Simulation summary

[PBE+U] Cu2CoNiO4 [C2/c]: maximum site-projected spin moment = 2.610 Bohr magnetons
[GGA-PBEsol] Ga3Al2P2Sb3 [Imm2] (remark: doubtful: the gap is so narrow that the bands may be inverted): harmonic mean of the directional hole effective masses = 0.129 m_e
[r²SCAN] Pb6C5Ge [P3m1]: calculated band gap = 0.00 eV
[optB88-vdW] LiCuO2 [C2/m], at p = 5 GPa: volume = 9.0 Å^3/atom
[GGA-PBEsol] SMoO6 [P4212]: harmonic mean of the directional hole effective masses = 0.489 m_e
[GGA-PBEsol] AuCuSb [P4/nmm]: density of states N(E) averaged over approximately E_F ± 0.2 eV = 0.327 states/eV per atom
[SevenNet-l3i5+D3(BJ) (machine-learned potential)] Al4TeSeS2 [P3m1]: formation energy = -0.65 eV per atom
[HSE06@PBE] In3AlO6 [R3]: calculated band gap = 3.06 eV
[r²SCAN] La2TiMnO6 [P4/mmm] (remark: doubtful: it includes the strain energy of another functional's geometry): formation energy = -3.27 eV per atom
[PET-OMat-S (machine-learned potential)] Fe2Pt3Co3 [P4mm]: formation energy = -0.12 eV per atom
[LDA] SnSe (tin(II) selenide), two-dimensional structure: calculated E_g^dir = 0.675 eV
[GGA-PBEsol] BiVSe4 [Cmcm]: volume = 28.3 Å^3/atom
[GGA-PBEsol] TaSb2VO10 [Amm2], +1.5% biaxial strain parallel to (010) (remark: doubtful: the differences between the cells may be largely numerical noise or rounding): average electron effective mass = 0.46 m_e
[HSE06@PBE] InAlO3 [R3m], -3% biaxial strain parallel to (11-20): calculated E_g^dir = 4.309 eV
[GGA-PBE] In4P2AsSb [Amm2]: lattice parameter a = 4.368 angstrom, lattice constant b = 8.749 angstrom, cell length c = 12.40 angstrom, D_calc = 5.032 g/cm^3, average nearest-neighbor distance = 2.641 angstrom
[GGA-PBEsol] IrCo2Si6 [P-3m1]: density of states N(E) averaged over approximately E_F ± 0.2 eV = 0.330 states/eV per atom